Computed values

[r²SCAN] orthorhombic ReNi2 (No. 71): cell volume per atom = 11.8 Å³/atom